Computed values

When gaseous Cr(OH)2⁻ (sextet, anion of: dihydroxochromium) is calculated with ωB97X-D3(BJ), the zero-point energy is 0.624 eV and the highest normal-mode frequency (harmonic) is 3895 cm^-1.